Simulation summary

Q: What does r2SCAN give for Li₁₅Mg₆Cu₁₅Sb₄ in P-3m1 (element: Li)?
A: The binding energy of the loosest Li atom is 0.88 eV, the voltage for the loosest Li atom is 0.88 V, the volume that the loosest Li atom takes up is -7.3 Å³ and the change of the cell's net moment with one Li atom removed is 0.00 μB.

Q: What does r2SCAN give for Li2BeSi in P63/mmc (element: Li)?
A: The binding energy of the loosest Li atom is 1.39 eV, the voltage for the loosest Li atom is 1.39 V, the volume that the loosest Li atom takes up is 2.1 Å³ and the change of the cell's net moment with one Li atom removed is 0.00 μB.